DFT results

free-standing (110) slab of cubic (Fm-3m) ZrO2 with 8 cation layers, each surface carrying 2 added H2O per 36 Å²; r²SCAN on r²SCAN+rVV10 geometries (remark: not checked against measurements); bulk energy difference ΔE, parent phase minus monoclinic (P21/c) phase: 167.6 meV per cation